Computed values

When a surface Ni atom (bonded to 6 Al and 4 Ni, and to Zr of the adsorbate; 0.2 Å below the adsorbate-free surface's top heavy atom) beside intact adsorbed ZrCl4 on bare NiAl(110) (coverage 1.08 per nm²) is calculated with r2SCAN on r2SCAN+rVV10 geometries, the Bader charge on Ni in the ground state is -2.15 e and the Bader charge of Ni with the core hole (hole charge included) is -1.48 e.

When a surface Ni atom (bonded to H and 4 Si, and to Si of the adsorbate; 0.1 Å above the adsorbate-free surface's top heavy atom) beside reacted SiH4 (split into SiH3 (on Ni and Si) and H (on Si)) on clean NiSi(010) surface (indexed in Pnma with b as the shortest axis) (at a coverage of 0.89/nm²) is calculated with r2SCAN on r2SCAN+rVV10 geometries (remark: the thin slab distorts; the surface is metastable, as it has a lower form; other products may be lower), the Bader charge on Ni in the ground state is -0.40 e and the Bader charge of Ni with the core hole (hole charge included) is -0.01 e.